First-principles data

## α-cristobalite SiO2(101) surface with 4.9 single silanol groups per nm², surface O atom (bonded to Si, and to Si of the adsorbate; 0.4 Å below the adsorbate-free surface's top heavy atom) beside the adsorbed product of the step O-H* + SiPh(OMe)3 → O-Si(OMe)3* + C6H6, adsorbate coverage of 0.61 per nm²
r²SCAN on r²SCAN+rVV10 geometries results
remark: the product may have lower forms
Bader charge of O (ground state): -1.63 e
Bader charge of O (with the core hole, counting its charge): -0.91 e

## gas-phase dissociation InMe(OMe)⁻ → In(OMe) + CH3⁻
ωB97M-V//ωB97X-D3(BJ) results
remark: not checked against measurements
dissociation energy at 0 K: 2.34 eV

## gas-phase formation of NbHCl4 and SiCl(CH3)3 from NbCl5 and SiH(CH3)3 via ligand exchange
ωB97X-D3(BJ) results
Nb-H distance (new bond in the first product): 1.70 Å
Nb-H Mayer bond order (new bond in the first product): 0.95
Hirshfeld charge on the Nb in the first product: 0.70 e
Si-Cl distance (new bond in the second product): 2.08 Å
Si-Cl Mayer bond order (new bond in the second product): 1.09
Hirshfeld charge on the Si in the second product: 0.39 e

## HfCd (P4/nmm, #129)
GGA-PBEsol results
lattice constant a: 3.044 Å
lattice constant c: 8.908 Å